columbite NiNb2O6(100) surface, terminated by a half-occupied layer of Ni over O by r²SCAN+U -> Ni magnetic moment (topmost sites, within atomic spheres) 1.57 μB
Ba4InIrO8(010) surface [Cmmm, No. 65], terminated by O over Ba2O by r2SCAN -> Ir magnetic moment (topmost sites, within atomic spheres) 0.81 μB
hexagonal MnPtGa(10-10) surface, terminated by a half-occupied layer of Mn over PtGa by r2SCAN -> Mn magnetic moment (topmost sites, within atomic spheres) 4.10 μB
CaMg2Ni9(0001) surface [R-3m, No. 166], terminated by a half-occupied layer of Ni over Mg by r2SCAN -> Ni magnetic moment (topmost sites, within atomic spheres) 0.63 μB
CaRu2O6(10-11) surface [P-31m, No. 162], terminated by O over O and Ru by r2SCAN -> Ru magnetic moment (topmost sites, within atomic spheres) 1.20 μB
URh2Ge2(103) surface [I4/mmm, No. 139], terminated by Rh over Ge by r2SCAN -> U magnetic moment (topmost sites, within atomic spheres) 2.36 μB
L10 NiPt(100) surface, terminated by a half-occupied layer of Ni over Pt by r2SCAN -> Ni magnetic moment (topmost sites, within atomic spheres) 1.09 μB, Pt magnetic moment (topmost sites, within atomic spheres) 0.36 μB
K2Fe(SO4)F3 [Pbcn], (100) surface, ending in K over F by r²SCAN+U -> Fe magnetic moment (topmost sites, within atomic spheres) 3.98 μB
EuRu2Si2(101) surface [I4/mmm, No. 139], terminated by a half-occupied layer of Eu over Ru by r2SCAN -> Eu magnetic moment (topmost sites, within atomic spheres) 6.84 μB
VRhAs(210) surface [Pnma, No. 62], terminated by As over V by r2SCAN -> V magnetic moment (topmost sites, within atomic spheres) 2.09 μB
Eu3Pd4As4(112) surface [Pmmm, No. 47], terminated by As over As and EuPd by r2SCAN -> Eu magnetic moment (topmost sites, within atomic spheres) 6.82 μB
hexagonal GdInO3(11-20) surface, terminated by O over 2 O, 3 In, 2 O, O and Gd6O6 by r2SCAN -> Gd magnetic moment (topmost sites, within atomic spheres) 6.85 μB
Ca3Cr3(PO4)4(100) surface [P-1, No. 2], terminated by Ca over O by r²SCAN+U -> Cr magnetic moment (topmost sites, within atomic spheres) 3.06 μB
Ba3MnNb2O9(0001) surface [P-3m1, No. 164], terminated by a half-occupied layer of Mn over Ba by r²SCAN+U -> Mn magnetic moment (topmost sites, within atomic spheres) 3.72 μB
CsCeSiS4(110) surface [Pnma, No. 62], terminated by S (out of 3 S) over Cs, 2 S (out of 3 S), Si, CeS, CeS, Si and 3 S by r²SCAN+rVV10 -> Ce magnetic moment (topmost sites, within atomic spheres) 1.00 μB
CuGa2O(SeO3)3 [Pmna], (010) surface, ending in half a plane of O over Se, Ga, 2 O, half a plane of O and O by r2SCAN -> Cu magnetic moment (topmost sites, within atomic spheres) 0.65 μB
BaCu(PO4)F(100) surface [P212121, No. 19], terminated by O over O by r2SCAN -> Cu magnetic moment (topmost sites, within atomic spheres) 0.67 μB
YRuO4 [P21/c], (001) surface, ending in RuO over O by r2SCAN -> Ru magnetic moment (topmost sites, within atomic spheres) 0.37 μB
KGdGeS4(10-4) surface [P21, No. 4], terminated by K (out of K2Gd2) over S, a half-occupied layer of K2Gd2, Ge, 3 S, S, 3 S, Ge, KGd2 (out of K2Gd2) and Ge by r²SCAN+rVV10 -> Gd magnetic moment (topmost sites, within atomic spheres) 6.95 μB
CoPtF6(0001) surface [R-3, No. 148], terminated by a half-occupied layer of Co over 3 F by r²SCAN+U -> Co magnetic moment (topmost sites, within atomic spheres) 2.59 μB
Cr2AlC MAX phase [P63/mmc], (10-10) surface, ending in Al (out of Cr2Al) over 2 Cr (out of Cr2Al), 2 C, Cr2Al, Cr2Al and 2 C by r2SCAN -> Cr magnetic moment (topmost sites, within atomic spheres) 2.01 μB
CrP3O9(010) surface [P21/c, No. 14], terminated by O over PO by r²SCAN+U -> Cr magnetic moment (topmost sites, within atomic spheres) 2.38 μB
BaMnSbF(100) surface [P4/nmm, No. 129], terminated by BaMnSbF over BaMnSbF by r²SCAN+rVV10 -> Mn magnetic moment (topmost sites, within atomic spheres) 4.16 μB
Co3Ga2Ge(010) surface [Cmmm, No. 65], terminated by Ga over Co by r2SCAN -> Co magnetic moment (topmost sites, within atomic spheres) 0.74 μB